Simulation summary

[HSEsol, of the electrons alone, at long wavelengths] monoclinic CsCuZnTiSe4 (P2): birefringence = 0.354, refractive index = 2.081